Simulation summary

| crystal | symmetry | case | theory | remark | result |
|---|---|---|---|---|---|
| vanadium interstitial in amorphous Hf$_{41}$Si$_{11}$N$_{48}$ | - | relaxed from the largest voids, site-averaged | RPBE on r²SCAN geometries | not checked against measurements; a learned potential made the glass | solution energy with bulk vanadium as the reference state 0.64 eV |
| Ru$_2$Al$_3$ | I4/mmm | free-standing 1.34 nm diameter [100] nanowire, wire stoichiometry Al$_{19}$Ru$_{13}$, 32 atoms in the 1D unit cell | PBEsol on rescaled r²SCAN geometries | not checked against measurements | energy per atom relative to the bulk crystal at 0 K (excess atoms referenced to Ru metal) 0.618 eV per atom; surface energy per nominal area at 0 K (excess atoms referenced to Ru metal) 2.46 J m⁻² |
| gaseous Si(NHSiMe3) | - | name: (trimethylsilylamido)silicon | binary-encounter-Bethe (BEB) theory on G0W0 levels//ωB97X-D3(BJ) | this method missed its lab check | maximum total electron ionization cross section σ$_{max}$ 19.5 Å² |
| cubic rocksalt (B1) AlN with gallium and lutetium substituting 8.33% and 8.33% of the cations, respectively | - | zero external stress, random alloy modelled by one Al$_{40}$Ga$_4$Lu$_4$N$_{48}$ SQS | LDA | not checked against measurements | lattice constant a 4.102 Å |
| α-quartz SiO$_2$(0001) slab terminated with 9.7 fluorine atoms per nm² | - | etch step (*O)SiF3 + H2O(g) → *OH + SiF3(OH)(g) (H2O breaking the last Si-O back bond; once the site has reacted with 1 HF), supercell cross-section 1.44 nm² | rev-vdW-DF2//r²SCAN+rVV10 | not checked against measurements | E$_{ads}$ of the reactant (negative if bound) -0.28 eV; ΣE(isolated products) − ΣE(isolated reactants) 0.14 eV; ΔE$_{rxn}$ from isolated reactants to adsorbed products (before desorption) -0.34 eV; desorption energy of the gas-phase product 0.47 eV |
| gaseous FeCl(CO) | - | name: carbonylchloroiron | B2GP-PLYP-D3(BJ)//ωB97X-D3(BJ) | not checked against measurements; spin-contaminated; this method's vertical and adiabatic electronic energies are in an impossible order, so at least one is poor | EA_adiab 1.49 eV; vertical detachment energy of the anion 1.15 eV |
| aqueous cleavage of the Si-O bond of Si(CH3)(OH)2-OH (a cluster model of a low-k organosilicate) by OH⁻ | - | microsolvated by 3 extra waters, 1 mol/L etchant, associative route | LC-ωPBE-D3(BJ)/SMD//B3LYP-D4 | this method missed its lab check | Gibbs energy of activation at 25 °C taken as the largest increase from the reactants or any preceding minimum 57.7 kJ mol⁻¹; decadic logarithm of the Eyring–Polanyi rate per bond in s⁻¹ at 25 °C with etchant at 1 mol dm⁻³ 2.7 |
| amorphous 4:2:3 indium-gallium-zinc oxide | - | O atom (bonded to 3 In and 1 Ga; to 2 In and 1 Ga without the defect; 3.74 Å from the defect) at an O vacancy holding one H (charge -1; as H on metal; the missing O was bonded to 2 In and 1 Ga; nearest metals In at 1.8 Å, In at 1.8 Å, Ga at 2.1 Å, In at 3.1 Å and Ga at 3.2 Å) | r2SCAN | such values missed their lab check; a learned potential made the glass; it may ionize in a larger cell; metals trap two of the electrons, and in HSE06 such forms are almost never as stable as charge +1 | oxygen-17 quadrupolar coupling C_Q 4.04 MHz; EFG asymmetry parameter η 0.72 |
| h-BN | - | B-on-N antisite defect (B$_\text{N}$), total spin moment of 1 μB in the +1 charge state and 0 μB in the 0 charge state | DD-r²SCAN | such values missed their lab check | vertical emission energy for radiative electron capture at charge state +1 4.05 eV; vertical defect-to-conduction-band transition energy, initial charge 0 6.39 eV; vertical emission energy for radiative hole capture at charge state 0 0.35 eV; vertical absorption energy for exciting a valence band electron to the defect at charge +1 2.69 eV |
| amorphous Ta2O5 | - | reaction Ta-O + CH3OH → Ta-OCH3 + H-O of one molecule with one Ta-O bond, at one 2.03 Å bond picked as typical, with the attacked Ta bonded to 6 O, and the leaving O to 3 Ta at angles of 130° and 135° to the bond, in the product | r²SCAN+rVV10 | a learned potential made the glass; other bonds change too; the attacked bond doesn't fully break | net Bader charge of the tantalum atom under attack 3.03 e; q$_{Bader}$(leaving O) -1.32 e; Bader charge of the oxygen from the molecule -1.19 e; net Bader charge on the transferring H 0.63 e |
| Al$_{0.75}$Sc$_{0.25}$N (wurtzite, anion-site occupancy: C 4.17%, O 4.17%) | - | σ = 0, Al$_{36}$Sc$_{12}$C$_2$N$_{44}$O$_2$ SQS (one configuration), lowest path found for P reversal of 48 f.u., no constraint on the path | r²SCAN+rVV10 | not checked against measurements | switching barrier E$_b$ 63.6 meV per formula unit |
| amorphous In-Ga-Zn oxide (In:Ga:Zn = 3:2:1) | - | O atom (bonded to 3 Ga at 1.87 to 1.93 Å), defect-free, quenched sample 6 | r²SCAN with semicore states | such values missed their lab check; a learned potential made the glass | oxygen-17 quadrupolar coupling C_Q 5.62 MHz |